Computed values

Within r²SCAN+rVV10, InSbSe₄ (space group No. 10) (at 600 K) is found to have a phonon frequency below which 50% of the heat is carried of 45 cm^-1 and a phonon frequency below which 90% of the heat is carried of 99 cm^-1.
Within r²SCAN, Gd₂O₆W (space group No. 13) (at 300 K) is found to have a phonon frequency below which 50% of the heat is carried of 48 cm^-1 and a phonon frequency below which 90% of the heat is carried of 131 cm^-1.
NiCoP4O12 (space group C2/c) (at 300 K) was studied in r²SCAN+U, where its phonon frequency below which 50% of the heat is carried equals 59 cm^-1 and its phonon frequency below which 90% of the heat is carried equals 215 cm^-1.
GeRu₂Ti (space group No. 225) (at 300 K) was studied in r²SCAN, where its phonon frequency below which 50% of the heat is carried equals 138 cm^-1 and its phonon frequency below which 90% of the heat is carried equals 215 cm^-1.
IrO₁₆Ru₇ (space group No. 71) (at 600 K) was studied in r²SCAN, where its phonon frequency below which 50% of the heat is carried equals 90 cm^-1 and its phonon frequency below which 90% of the heat is carried equals 219 cm^-1.
NbO₄V (space group No. 12) (at 300 K) was studied in r²SCAN+U, where its phonon frequency below which 50% of the heat is carried equals 81 cm^-1 and its phonon frequency below which 90% of the heat is carried equals 276 cm^-1.
Within r²SCAN, S₃SeZn₄ (space group No. 160) (at 300 K) is found to have a phonon frequency below which 50% of the heat is carried of 43 cm^-1 and a phonon frequency below which 90% of the heat is carried of 96 cm^-1.
Al₂Se₃ (aluminium selenide) (space group No. 9) (at 600 K) was studied in r²SCAN, where its phonon frequency below which 50% of the heat is carried equals 36 cm^-1 and its phonon frequency below which 90% of the heat is carried equals 109 cm^-1.
Within r²SCAN, Nd2O2S (space group P-3m1) (at 600 K) is found to have a phonon frequency below which 50% of the heat is carried of 65 cm^-1 and a phonon frequency below which 90% of the heat is carried of 142 cm^-1.
Within r²SCAN+U+rVV10, Cl₄LiV (space group No. 2) (at 300 K) is found to have a phonon frequency below which 50% of the heat is carried of 67 cm^-1 and a phonon frequency below which 90% of the heat is carried of 158 cm^-1.
Within r²SCAN, GaO₆RhSr₃ (space group No. 167) (at 300 K) is found to have a phonon frequency below which 50% of the heat is carried of 60 cm^-1 and a phonon frequency below which 90% of the heat is carried of 210 cm^-1.
Within r²SCAN, wurtzite BeSe (space group P63mc) (at 600 K) is found to have a phonon frequency below which 50% of the heat is carried of 124 cm^-1 and a phonon frequency below which 90% of the heat is carried of 174 cm^-1.
Within r²SCAN+rVV10, Mg3In2S6 (space group R3) (at 600 K) is found to have a phonon frequency below which 50% of the heat is carried of 35 cm^-1 and a phonon frequency below which 90% of the heat is carried of 136 cm^-1.
Within r²SCAN+rVV10, GeTe₄Zn₂ (space group No. 121) (at 600 K) is found to have a phonon frequency below which 50% of the heat is carried of 29 cm^-1 and a phonon frequency below which 90% of the heat is carried of 63 cm^-1.
Within r²SCAN+U, CaNi₂O₄ (space group No. 13) (at 600 K) is found to have a phonon frequency below which 50% of the heat is carried of 82 cm^-1 and a phonon frequency below which 90% of the heat is carried of 233 cm^-1.
Within r²SCAN+rVV10, Ca₆N₂Te₃ (space group No. 167) (at 300 K) is found to have a phonon frequency below which 50% of the heat is carried of 48 cm^-1 and a phonon frequency below which 90% of the heat is carried of 169 cm^-1.
Ca₅Ir₃O₁₂ (space group No. 189) (at 300 K) was studied in r²SCAN, where its phonon frequency below which 50% of the heat is carried equals 88 cm^-1 and its phonon frequency below which 90% of the heat is carried equals 211 cm^-1.
Within r²SCAN, O₂SScY (space group No. 99) (at 600 K) is found to have a phonon frequency below which 50% of the heat is carried of 76 cm^-1 and a phonon frequency below which 90% of the heat is carried of 306 cm^-1.
Ge₂S₂Te (space group No. 9) (at 600 K) was studied in r²SCAN+rVV10, where its phonon frequency below which 50% of the heat is carried equals 21 cm^-1 and its phonon frequency below which 90% of the heat is carried equals 103 cm^-1.
Within r²SCAN, BiO₆ScTe (space group No. 163) (at 300 K) is found to have a phonon frequency below which 50% of the heat is carried of 58 cm^-1 and a phonon frequency below which 90% of the heat is carried of 318 cm^-1.
La2Ti2O5Se2 (space group C2/m) (at 300 K) was studied in r²SCAN, where its phonon frequency below which 50% of the heat is carried equals 59 cm^-1 and its phonon frequency below which 90% of the heat is carried equals 196 cm^-1.
CaSnWO6 (space group P-31c) (at 300 K) was studied in r²SCAN, where its phonon frequency below which 50% of the heat is carried equals 55 cm^-1 and its phonon frequency below which 90% of the heat is carried equals 175 cm^-1.
Within r²SCAN, Ba₂FO₃Sc (space group No. 107) (at 300 K) is found to have a phonon frequency below which 50% of the heat is carried of 54 cm^-1 and a phonon frequency below which 90% of the heat is carried of 324 cm^-1.
Within r²SCAN, CuO (copper(II) oxide) (space group No. 87) (at 300 K) is found to have a phonon frequency below which 50% of the heat is carried of 66 cm^-1 and a phonon frequency below which 90% of the heat is carried of 184 cm^-1.
Within r²SCAN+rVV10, I₂Sr₂Te (space group No. 164) (at 300 K) is found to have a phonon frequency below which 50% of the heat is carried of 33 cm^-1 and a phonon frequency below which 90% of the heat is carried of 65 cm^-1.
Within r²SCAN, AsBe₂Ge₂P₃ (space group No. 5) (at 300 K) is found to have a phonon frequency below which 50% of the heat is carried of 72 cm^-1 and a phonon frequency below which 90% of the heat is carried of 120 cm^-1.
Within r²SCAN+U, Fe(TeO3)F (space group P21/c) (at 300 K) is found to have a phonon frequency below which 50% of the heat is carried of 50 cm^-1 and a phonon frequency below which 90% of the heat is carried of 175 cm^-1.
Fe₂K₄O₅ (space group No. 14) (at 300 K) was studied in r²SCAN+U, where its phonon frequency below which 50% of the heat is carried equals 48 cm^-1 and its phonon frequency below which 90% of the heat is carried equals 184 cm^-1.
Within r²SCAN, half-Heusler BiNiY (space group No. 216) (at 600 K) is found to have a phonon frequency below which 50% of the heat is carried of 67 cm^-1 and a phonon frequency below which 90% of the heat is carried of 96 cm^-1.
Within r²SCAN+U, Ba₃CoO₆Sc (space group No. 167) (at 600 K) is found to have a phonon frequency below which 50% of the heat is carried of 71 cm^-1 and a phonon frequency below which 90% of the heat is carried of 314 cm^-1.
RuN2 (space group Pnnm) (at 300 K) was studied in r²SCAN, where its phonon frequency below which 50% of the heat is carried equals 123 cm^-1 and its phonon frequency below which 90% of the heat is carried equals 219 cm^-1.
Within r²SCAN, AuLi₃S₂ (space group No. 72) (at 300 K) is found to have a phonon frequency below which 50% of the heat is carried of 33 cm^-1 and a phonon frequency below which 90% of the heat is carried of 165 cm^-1.